First-principles data

With r2SCAN+U, we obtain for the Hᵢ defect in MnZr(BO₃)₂ [R-3] an E_bind (single H interstitial) of -2.63 eV, a volume occupied by a single inserted H atom of 7.3 Å3 and a change in total magnetic moment of the cell on adding one H atom of 1 Bohr magnetons.
Calculations on the Hᵢ defect in Mo₃Ge₂Si₄ [Immm] with r²SCAN yield an E_bind (single H interstitial) of -1.15 eV, a volume occupied by a single inserted H atom of 3.3 Å3 and a change in total magnetic moment of the cell on adding one H atom of 0.00 Bohr magnetons.
With r²SCAN, we obtain for the Hᵢ defect in OsBe₅ [F-43m] an E_bind (single H interstitial) of -0.35 eV, a volume occupied by a single inserted H atom of 3.2 Å3 and a change in total magnetic moment of the cell on adding one H atom of 0.00 Bohr magnetons.
With r2SCAN+rVV10, we obtain for the Hᵢ defect in LiCdBi [F-43m] (remark: in a cell of 9 atoms) an E_bind (single H interstitial) of -1.17 eV and a volume occupied by a single inserted H atom of 3.9 Å3.
With r²SCAN, we obtain for the Hᵢ defect in GdBeAlO₄ [Pnma] an E_bind (single H interstitial) of -2.63 eV, a volume occupied by a single inserted H atom of 2.2 Å3 and a change in total magnetic moment of the cell on adding one H atom of 1 Bohr magnetons.
Calculations on the Hᵢ defect in chalcopyrite magnesium silicon diphosphide [I-42d] with r²SCAN (remark: may include the filling of a band) yield an E_bind (single H interstitial) of -1.75 eV.
With r²SCAN, we obtain for interstitial H in Mn5GeSi2 [Cmcm] an E_bind (single H interstitial) of -0.03 eV, a volume occupied by a single inserted H atom of -0.3 Å3, a change in total magnetic moment of the cell on adding one H atom of -0.16 Bohr magnetons and a total moment difference M_tot(host) − M_tot(host + one H atom) of 0.16 Bohr magnetons.
With r²SCAN, we obtain for the Hᵢ defect in HfCo₂ [P6₃/mmc] (remark: in a cell of 12 atoms) an E_bind (single H interstitial) of -0.09 eV and a volume occupied by a single inserted H atom of 3.7 Å3.
With r²SCAN, we obtain for interstitial H in TaBO4 [I41/amd] (remark: may include the filling of a band) an E_bind (single H interstitial) of -2.30 eV.
With r²SCAN, we obtain for the Hᵢ defect in InZr₂N₃ [R-3m] an E_bind (single H interstitial) of -0.30 eV, a volume occupied by a single inserted H atom of 8.7 Å3 and a change in total magnetic moment of the cell on adding one H atom of 0.00 Bohr magnetons.
Calculations on the Hᵢ defect in silver indium ditelluride (AgInTe₂) [Pna2₁] with r2SCAN+rVV10 (remark: in a cell of 16 atoms, may include the filling of a band) yield an E_bind (single H interstitial) of -1.47 eV.
Calculations on interstitial H in TiMoC2 [R-3m] with r²SCAN yield an E_bind (single H interstitial) of -1.26 eV, a volume occupied by a single inserted H atom of 3.9 Å3 and a change in total magnetic moment of the cell on adding one H atom of 0.00 Bohr magnetons.